Simulation summary

| Crystal | Space group | Functional | Result |
|---|---|---|---|
| AgMnPdO4 | Imma | r2SCAN+U | mean Bader charge (Ag) 0.76 e; mean Bader charge (Mn) 1.80 e; mean Bader charge (Pd) 1.43 e; mean Bader charge (O) -1.00 e |
| AlTa₂Te₄ | P2₁/c | r2SCAN+rVV10 | elastic constant (C44) 11.4 GPa; elastic constant (C55) 7.8 GPa; elastic constant (C66) 66.1 GPa; elastic constant (C15) -1.9 GPa; elastic constant (C25) 2.9 GPa; elastic constant (C35) -0.5 GPa |
| IrPPt | P2₁/c | r2SCAN meta-GGA | nearest neighbours (Ir–P) 2.29 Å; nearest neighbours (Pt–P) 2.32 Å |
| YCoSi2 | P21/m | r2SCAN meta-GGA | resistivity times mean free path along worst axis 30.8 ×10⁻¹⁶ Ω m²; spin polarisation of current 23 % |
| Co₅MgMnO₁₂ | P1 | r2SCAN+U+rVV10 | hole mass (at 19° from a) 3.3 m_e; hole mass (at 19° from the normal to the ac plane) 4.2 m_e |
| pentlandite-type Co₈RuS₈ | - | r2SCAN meta-GGA | states at the Fermi level per eV per atom of its element (Co 3d) 0.53; states at the Fermi level per eV per atom of its element (Ru 4d) 0.055; states at the Fermi level per eV per atom of its element (S 3p) 0.10 |
| C₃H₁₀BaNO₉P₃ | P1̄ | r2SCAN+SOC | valence spin splitting 0.00 meV; valence spin splitting coefficient α 0.00 eV Å; conduction spin splitting 0.00 meV; conduction spin splitting coefficient α 0.00 eV Å |
| Cd(IO3)F | P212121 | r2SCAN meta-GGA | mean Bader basin volume (Cd) 14.4 Å³; mean Bader basin volume (I) 15.3 Å³; mean Bader basin volume (O) 15.0 Å³; mean Bader basin volume (F) 13.6 Å³ |